First-principles data

Crystal & Symmetry & Case & Theory & Electrical resistivity of a square nanowire 8 nm wide at 300 K (r2SCAN, with any SOC correction) [μΩ cm] \\
\hline
V2Al2C & R-3m & spin-orbit: if heavy & r2SCAN & 35.1 \\